We ran SevenNet-l3i5 (machine-learned potential) on SnMo$_{3}$S$_{2}$Te$_{6}$ (P3m1, trigonal) (remark: doubtful: it includes the strain energy of another functional's geometry) and found that its heat of formation is -0.29 eV/atom. We ran DFT-LDA on FeAu (Pm$\bar{3}$m, cubic) (remark: not the ground state; doubtful: it includes the strain energy of another functional's geometry) and found that its heat of formation is 0.36 eV/atom. We ran GGA-PBEsol on ZrNbN (P4/nmm, tetragonal) and found that its heat of formation is -1.25 eV/atom. When LaTaN$_{2}$O (P2$_{1}$/c, monoclinic) is calculated with r2SCAN meta-GGA (remark: doubtful: it includes the strain energy of another functional's geometry), the heat of formation is -2.29 eV/atom. We ran GGA-PBEsol on NbMoCu$_{2}$Al$_{4}$ (C222, orthorhombic) (remark: doubtful: it relaxed to a cell whose proportions differ from the given one's by over 8%) and found that its heat of formation is -0.16 eV/atom. We ran HSE06 hybrid DFT on TiPt$_{2}$SSe$_{5}$ (P3m1, trigonal) (remark: doubtful: it includes the strain energy of another functional's geometry) and found that its heat of formation is -0.73 eV/atom. We ran DFT-LDA on BaSr2GaO4F (I4/mcm) (remark: doubtful: it includes the strain energy of another functional's geometry) and found that its heat of formation is -3.06 eV/atom. We ran MACE-MPA-0 (machine-learned potential) on CsNa$_{2}$As (R3m, rhombohedral) and found that its heat of formation is -0.35 eV/atom.